We ran HSE06 on C_O with added H near the a-HfO2/a-InGa3Zn2O8 interface (1.9 angstroms inside the InGa3Zn2O8 (amorphous) from interface 1) (remark: one site in one model; includes a wider rearrangement of the stack; an unsure charge correction; the passivant doesn't stay bonded at the defect; not checked against measurements) and found that its binding energy (positive if bound) relative to interstitial H 4.9 Å into the amorphous InGa3Zn2O8, Fermi level at the VBM of amorphous InGa3Zn2O8 is -0.39 eV and its binding energy relative to interstitial H 4.9 Å into amorphous InGa3Zn2O8, bound positive, midgap Fermi level of amorphous InGa3Zn2O8 is -0.39 eV.